Simulation summary

r²SCAN run on hexagonal P1 Ru1 Ti1 (P-62m) finished: density = 7.29 g cm⁻³, decomposition energy (negative if stable) = 12 meV/atom, cohesive energy (E_coh) = 5.89 eV/atom, DOS(EF) = 0.90 per eV per atom
r²SCAN run on nevskite (BiSe) finished: density = 7.65 g cm⁻³, decomposition energy (negative if stable) = 6 meV/atom, cohesive energy (E_coh) = 2.76 eV/atom, DOS(EF) = 0.06 per eV per atom [observed: density 7.98 g/cm³]
r²SCAN run on rhombohedral As1 Li1 Te2 (R-3m) finished: density = 5.43 g cm⁻³, decomposition energy (negative if stable) = 67 meV/atom, cohesive energy (E_coh) = 2.63 eV/atom
r2SCAN+rVV10 run on KLi2Cu3As2 (R-3m) finished: density = 4.52 g cm⁻³, decomposition energy (negative if stable) = 101 meV/atom, cohesive energy (E_coh) = 3.18 eV/atom, DOS(EF) = 0.26 per eV per atom
r²SCAN run on orthorhombic La1 Li1 Pb1 Si1 (Cmcm) finished: density = 6.80 g cm⁻³, decomposition energy (negative if stable) = 34 meV/atom, cohesive energy (E_coh) = 3.86 eV/atom, DOS(EF) = 0.22 per eV per atom
r2SCAN+D4 run on tetragonal Br4 Se1 W1 (I4) finished: density = 4.97 g cm⁻³, decomposition energy (negative if stable) = 18 meV/atom
r²SCAN run on monoclinic Cr1 La2 O6 (C2/c) finished: density = 5.51 g cm⁻³, decomposition energy (negative if stable) = -91 meV/atom, cohesive energy (E_coh) = 6.19 eV/atom
r2SCAN+rVV10 run on tetragonal I1 Li1 Te1 (P41) finished: density = 4.28 g cm⁻³, cohesive energy (E_coh) = 2.67 eV/atom
r²SCAN run on tetragonal B2 Be1 Os4 Re1 W2 (P4/mbm) finished: density = 18.44 g cm⁻³, decomposition energy (negative if stable) = 50 meV/atom, cohesive energy (E_coh) = 7.41 eV/atom, DOS(EF) = 0.46 per eV per atom
r²SCAN run on tetragonal Cd2 O4 Si1 (I-42m) finished: density = 4.91 g cm⁻³, decomposition energy (negative if stable) = 44 meV/atom, cohesive energy (E_coh) = 4.60 eV/atom
r2SCAN+rVV10 run on orthorhombic Ca2 In1 Sb1 Te4 (Cmmm) finished: density = 5.37 g cm⁻³, decomposition energy (negative if stable) = 58 meV/atom, cohesive energy (E_coh) = 3.54 eV/atom, DOS(EF) = 0.00 per eV per atom
r²SCAN run on V3N2 (R-3m) finished: density = 6.09 g cm⁻³, decomposition energy (negative if stable) = 115 meV/atom, cohesive energy (E_coh) = 5.80 eV/atom, DOS(EF) = 0.53 per eV per atom